First-principles data

Crystal  Symmetry  System  Theory  Lattice constant a [Å]  Lattice constant b [Å]  Lattice constant c [Å]  Density [g/cm³]  Mean distance to the nearest neighbour [Å]  Shortest distance from Co to its first shell of neighbours [Å]
RuCo<sub>2</sub>NiSi<sub>8</sub>  Cmmm  biaxially strained by -2% in the (001) plane  DFT-PBEsol  7.460  10.78  3.872  5.357  2.302  2.266